Computed values

Crystal & System & Method & Remark & min. Si-H bond distance [Å] & Si-H bond length (max) [Å] & Bond length d(Si-Cl) [Å] & Length of the shortest bond from silicon to surface oxygen [Å] & Largest Si(adsorbate)–O(surface) bond distance [Å] & Height along the surface normal, measured from the adsorbate-free slab's topmost heavy atom [Å] \\
\hline
hydroxylated monoclinic ZrO2(-111), with 4.5 bridging OH per nm² & Si atom (in ClH2Si; bonded to 2 H and Cl, and to 2 O of the surface) of the adsorbed product of the step O-H* + SiH2Cl2 → O-SiH2Cl* + HCl, coverage 0.75 per nm² & r²SCAN+rVV10 & the product may have lower forms & 1.48 & 1.61 & 2.31 & 1.63 & 1.72 & 0.7 \\